O vacancy near the amorphous Al₂O₃/amorphous InGa₃Zn₂O₈ interface, 5.0 Å from interface 2 in a-InGa₃Zn₂O₈, coordinated by 2 Ga and 2 Zn by TASK (remark: one site in one model; a metastable level in HSE06; the glass itself may hold the carrier; not converged with the cell's size; a lower structure may be missing; the same calculation in HSE06 missed its lab check) -> (+2/+1) charge transition level above the a-InGa₃Zn₂O₈ VBM 2.26 eV